DFT results

Q: What does rev-vdW-DF2 give for the (101) surface of VAl3 (I4/mmm) (outer planes as cut: Al/V/Al/Al at depths of 0.0/0.9/1.7/2.6 Å, axes: 3.8 × 3.8 × 8.3 Å) (remark: not checked against measurements)?
A: The specific surface energy (at mid-range chemical potentials) is 2.4 J/m^2, the specific surface energy (Al-poor limit) is 2.3 J/m^2 and the specific surface energy (Al-rich limit) is 2.5 J/m^2.

Q: What does ωB97M-V/C-PCM//B3LYP-D4 give for the aqueous cleavage of the Si-O bond of Si(CH3)3-OSi(OH)3 (a cluster model of a silylated oxide or low-k film) by HF (3 additional explicit water molecules, 1 M etchant, associative mechanism) (remark: this method missed its lab check)?
A: The overall free-energy barrier ΔG‡ (25 °C, largest climb from the reactants or any earlier minimum) is 130.1 kJ/mol and the log10 of the per-bond transition state theory rate in s⁻¹ at 25 °C in 1 M etchant is -10.0.

Q: What does optB88-vdW//rev-vdW-DF2 give for dissociation of H from adsorbed SiHOC(CF3)(CHC(CF3)(O)), leaving SiOC(CF3)(CHC(CF3)(O))* with H* also adsorbed, at Ir(111) (remark: the same calculation in rev-vdW-DF2 missed its lab check)?
A: The energy barrier for the surface reaction from the adsorbed initial state is 0.41 eV.

Q: What does ωB97M-V/SMD//B3LYP-D4 give for NH3-assisted hydrolysis of the Si–O bond in the SiO2 cluster model Si(OSiH3)2F-OSiH3 in aqueous solution (3 additional explicit water molecules, 1 M etchant, associative mechanism) (remark: this method missed its lab check)?
A: The electronic energy of TS3 (Si–O bond cleavage and H transfer) relative to separated reactants is -16.8 kJ/mol and the product complex (PC) electronic energy relative to infinitely separated reactants is -57.5 kJ/mol.

Task: estimate the r²SCAN result for the oxygen vacancy after NH addition in the near-interface region of an all-amorphous SiO2-on-InGaZnO4 stack (model #2) (at a depth of 0.5 Å in amorphous InGaZnO4 from interface 1) (remark: one site in one model; a metastable level in HSE06; the glass itself may hold the carrier; the passivant doesn't stay bonded at the defect; includes a wider rearrangement of the stack; the same calculation in HSE06 missed its lab check).
Answer: defect level (+3/+2) above E_V of a-InGaZnO4 0.07 eV

Task: estimate the HSE result for interstitial H near the interface of HfO2 on In-terminated InP(001) (0.1 Å into the amorphous HfO2 from interface 2, the lower cation-terminated (001) face of InP against HfO2, bonded to 1 O at charge +1, bonded to 1 O at charge -1, Fermi level at the VBM of InP, against H2 molecules) (remark: one site in one model; not checked against measurements).
Answer: formation energy for a defect charge of +1 -1.57 eV

Q: What does B2GP-PLYP-D3(BJ)//ωB97X-D3(BJ) give for gaseous NbF4Cl (name: chlorotetrafluoroniobium) (remark: not checked against measurements)?
A: The ionization energy without geometry relaxation is 12.97 eV, the adiabatic ionization energy is 11.22 eV, the E(neutral) − E(anion) with both at the neutral equilibrium geometry is 1.58 eV, the adiabatic electron affinity EA_ad is 2.31 eV and the vertical detachment energy (VDE) of the anion is 2.88 eV.

Task: estimate the HSE06-D3(BJ)//r²SCAN+rVV10 result for the reaction O-H* + Ru(EtCp)2 → O-Ru(EtCp)* + EtCpH (Ru(EtCp)2 = bis(ethylcyclopentadienyl)ruthenium) on amorphous WO3 with 4.1 OH per nm² (a model of tungsten's native oxide) (1.46 nm² cell) (remark: r2SCAN+rVV10 missed its lab check on barriers; a lower path may exist; one patch of a glass that a learned potential made).
Answer: energy barrier with respect to the adsorbed state 1.12 eV and ΔE‡ relative to the separated reactants -0.13 eV

Task: estimate the scalar-relativistic PBE0 result for an isolated pair of neutral Be and Bi atoms (lowest electronic state found, relative to the separate atoms) (remark: not checked against measurements).
Answer: interaction potential at an internuclear distance of 0.15 Å 9530.5 eV, interaction potential at an internuclear distance of 0.2 Å 5326.0 eV, interaction potential at an internuclear distance of 0.25 Å 3322.0 eV, interaction potential at an internuclear distance of 0.3 Å 2205.0 eV, interaction potential at an internuclear distance of 0.35 Å 1512.9 eV and interaction potential at an internuclear distance of 0.4 Å 1069.6 eV

Q: What does DD-r²SCAN give for the C interstitial (C_i) in monoclinic gallium sesquioxide (M_tot = 0 μ_B at q = +4, M_tot = 1 μ_B at q = +3) (remark: one charge is never the lowest (negative U); the host also self-traps holes; such barriers missed their lab check, and real ones can be far lower)?
A: The classical hole trapping barrier from configuration-coordinate potential energy curves, defect charge +3 before capture is 0.12 eV.

Q: What does PBEsol + Boltzmann transport with a constant relaxation time give for C14 Laves phase CaLi2 (r2SCAN lattice parameters and atomic positions) (remark: the same calculation in r2SCAN missed its lab check on Hall coefficients for a constant mean free path; a component's sign depends on the scattering that is assumed)?
A: The low-field Hall coefficient R_0 for H ∥ a at T = 295 K is -1.72 ×10⁻¹⁰ m³/C, the weak-field ordinary Hall constant at 295 K for a c-axis field (positive if hole-like) is -1.66 ×10⁻¹⁰ m³/C and the ordinary R_H at 295 K (low-field limit, directional average, negative if electron-like) is -1.70 ×10⁻¹⁰ m³/C.

Q: What does harmonic transition-state theory on r²SCAN+rVV10//rev-vdW-DF2 give for splitting of chemisorbed CH2CHCHC into adsorbed CHCHCHC and a hydrogen adatom on Si-terminated C54-type TiSi2(111) (remark: the same calculation in rev-vdW-DF2 missed its lab check on barriers; the surface itself rearranges)?
A: The log10 of the forward rate constant in s⁻¹ at 200 °C is 5.6, the log10 of the forward rate constant in s⁻¹ at 300 °C is 7.0, the log10 of the forward rate constant in s⁻¹ at 400 °C is 8.0 and the lg(k_rev/s⁻¹) at 300 °C, site-normalised, unit coverages is 7.4.

Task: estimate the RPBE on rescaled r²SCAN geometries result for an additional H atom in a-Ta50N32O18 (highest transition state along the easiest infinite diffusion path in a single cell, Ta neighbor distances 1.86/1.93/1.96 Å, no ZPVE) (remark: not checked against measurements; for H in metallic glasses such barriers are mostly above the measured ones; a learned potential made the glass).
Answer: E_a for permeation from H2(g) per atom 0.70 eV and activation energy for diffusion Q_d 1.13 eV

Task: estimate the rev-vdW-DF2 result for the (311) cobalt disilicide surface (Fm-3m, No. 225) (outer planes as cut: Si/Si/Co/Si at depths of 0.0/0.8/1.2/1.6 Å) (remark: not checked against measurements).
Answer: specific surface energy (at mid-range chemical potentials) 1.9 J/m^2, specific surface energy (Si-poor limit) 1.9 J/m^2 and specific surface energy (Si-rich limit) 1.8 J/m^2

Q: What does HSE06 on r²SCAN geometries give for a Zn atom (bonded to 4 O at 1.86 to 2.23 Å) in amorphous InGaZnO4 of low density (5.53 g/cm³) (defect-free, quenched sample 5) (remark: such values missed their lab check; a learned potential made the glass)?
A: The nuclear quadrupole coupling constant C_Q of ⁶⁷Zn is 30.9 MHz.

Task: estimate the rev-vdW-DF2//r²SCAN+rVV10 result for the reaction SiH3CH3(g) → SiH2CH3* + H* (dissociative adsorption; SiH2CH3 goes to the Ge rest atom and H to the Ge adatom) at an adatom and the nearest rest atom (bare Ge and bare Ge) on clean Ge(111)-2×2 with adatoms (1.66 nm² cell) (remark: r2SCAN+rVV10 missed its lab check on barriers; a lower path may exist).
Answer: activation energy with respect to the adsorbed reactant 0.89 eV, ΔE_TS with reactants at infinite separation as reference 0.63 eV, reverse reaction barrier 1.25 eV and overall energy barrier (largest rise from any state to a later one) 0.89 eV

Task: estimate the transition-state theory on optB88-vdW//r²SCAN+rVV10 result for the reaction Hf(MeCp)2Me(OMe) → Hf(MeCp)2(OMe)* + Me* (Hf(MeCp)2Me(OMe) = methoxo(methyl)bis(methylcyclopentadienyl)hafnium) on bare a-Al2O3 (surface cell area 1.11 nm², p = 10 Pa) (remark: r2SCAN+rVV10 missed its lab check on sticking probabilities; no saddle was found; one patch of a glass that a learned potential made; the adsorbed molecule has a nearly broken bond).
Answer: log10 of the forward rate per site in s⁻¹ at 250 °C, ignoring the reverse reaction 4.1

Task: estimate the PBEsol (partly with r²SCAN force constants) + T-matrix and Boltzmann transport result for Sn on Ga's site in wurtzite GaN (P63mc) (charge +1, no free-carrier scattering, 1e20 defects/cm³, averaged over directions) (remark: the same calculation in r2SCAN missed its lab check on dopants that give free carriers).
Answer: LTC at room temperature with the defect modelled solely by its mass difference ΔM 158 W/m-K

Task: estimate the r²SCAN+rVV10//rev-vdW-DF2 result for CCCHCO* dissociation to CCHCC* + O* at the (111) surface of copper (remark: not checked against measurements).
Answer: surface reaction energy ΔE, each adsorbate in its own cell 0.86 eV

Task: estimate the LAK with a full core hole on r²SCAN geometries result for an O atom (neighbours Ga at 1.92 Å (which has 4 O), Ga at 1.93 Å (4 O), In at 2.14 Å (5 O); 2.51 Å from the defect) at an O vacancy (charge +2; the missing O was bonded to 1 In and 3 Ga; nearest metals Ga at 2.2 Å, In at 2.3 Å, Ga at 2.5 Å, Ga at 2.6 Å and Ga at 3.0 Å) in amorphous InGaZnO_x (In/Ga/Zn molar ratio 1/3/2) (broadening = 1 eV, energy calibrated to expt. ZnO peak) (remark: such values missed their lab check; a learned potential made the glass).
Answer: oxygen K-edge XAS onset (0.25 Mb cross-section threshold) 531.97 eV, center of gravity of the O K-edge absorption from 528 to 548 eV 538.31 eV, position of the 1st of 4 absorption peaks at the O K edge 533.6 eV, absorption peak position E_peak at the O K edge (peak 2 of 4) 538.3 eV, E_peak (O K-edge absorption, peak 3 of 4) 544.0 eV and oxygen K-edge absorption peak energy (4th of 4 peaks) 546.6 eV

Task: estimate the r²SCAN+rVV10 result for the ligand transfer O* + NbF5 → O-NbF4* + F*, which hands F to a top Zn atom (originally bonded to 3 O) on clean w-ZnO(10-10) (1.34 nm² supercell).
Answer: ΔE_ZPE for the barrier measured from the adsorbed state -0.02 eV, ZPE correction to the transition-state energy (vs. separated reactants) 0.02 eV, change in zero-point energy on adsorption, before reaction 0.04 eV and zero-point correction to ΔE_r, infinitely separated reactants to product 0.02 eV

Task: estimate the ωB97X-D3(BJ) result for gaseous GaMe(NMe3) (name: methyl(trimethylamine)gallium).
Answer: zero-point energy E_ZP 4.282 eV

Task: estimate the transition-state theory on r²SCAN+rVV10 result for the reaction SiHCl3(g) + H* → SiHCl2* + HCl(g) (exchange with a surface group; the two bonds swap partners) at a surface Si atom that is rebonded to a step on hydrogen-covered silicon (001)-2×1 surface containing rebonded SB steps (4.73 nm² supercell) (remark: not checked against measurements).
Answer: log10 of the rate constant in s⁻¹ from the adsorbed state at 800 °C 4.4

Q: What does PBEsol on r²SCAN+rVV10 geometries give for a free-standing (110) slab of cubic (Fm-3m) HfO2 with 8 cation layers (36 Å² surface cell, 3 H2O added to each of the top and bottom faces) (remark: the same calculation in r2SCAN+rVV10 missed its lab check; the film left that phase as it relaxed, and what it became depends on the search; rough, as the bare film leaves this phase)?
A: The ΔE per adsorbed H2O with respect to the clean film (negative when adsorption is favored) is -1.554 eV.